First-principles data

When the point defect As_{O} (site 6 of 7) in Zn2SeMoO7 (space group P21) (1 in every 28 substituted) is calculated with RS-DDH, the calculated widest DOS gap near the Fermi level EF is 2.935 eV, the calculated HOMO-LUMO gap is 2.935 eV, the net μ_spin per cell is 1 μB and the maximum site-projected spin moment is 0.418 μB.
When the La2Pd2SiAs(11-20) surface (space group P-6m2) (film 4.3 angstroms in thickness) is calculated with GGA-PBEsol, the surface energy γ is 1.32 J/m^2.
When Ta6Ni7 (space group R-3m) is calculated with EAM (force field), the frequency of the lowest Γ-point optical mode (negative values denote imaginary frequencies) is 51.73 cm-1.
When an atomically thin sheet of In3Se4 (space group R-3m) (1 ML) is calculated with rVV10, the workfunction is 5.28 eV.
We ran HSEsol on the point defect Sb_{Si} in Y3Ag3Si2Ge (space group P31m) (1 in every 6 substituted) and found that its mean density of states in a window of roughly ±0.4 eV centred on EF is 0.156 states/eV per atom.
We ran BLYP on Zr3Sc3Sn2 (space group Fmmm) and found that its calculated energy gap is 0.00 eV.
When the point defect V_{Pt}^{×} (site 2 of 4) in Pt9AuCu2 (space group P4/mmm) (supercell size: 48 atoms, reference: pure elements) is calculated with MACE-MPA-0 (machine-learned potential), the formation energy is 1.46 eV.
When the point defect In_{Pd} (next to 4 Cu, 7 Pd and 3 Ti) in TiPd7Cu4 (space group P-3m1) (In doping level: 3.57%) is calculated with r²SCAN, the mean density of states in a window of roughly ±0.4 eV centred on EF is 0.554 states/eV per atom.
When TaNb2B4 (space group Immm) is calculated with OFR2, the mean density of states in a window of roughly ±0.4 eV centred on EF is 0.291 states/eV per atom.
When the point defect V_{K}^{×} in K3TeH (space group Pm-3m) (supercell size: 40 atoms, reference: pure elements) is calculated with r²SCAN+D3(BJ)-ATM, the formation energy is 2.86 eV.
When TiTaNbIr (space group F-43m) is calculated with HSE, the calculated energy gap is 0.00 eV.
When the point defect Ga_{Mn} in RbK2Mn2F7 (space group I4/mmm) (1 in every 4 substituted) is calculated with r²SCAN (remark: not the ground state), the lattice parameter along the a axis is 4.206 Å and the ΔV_atom/V_atom is 1.002 %.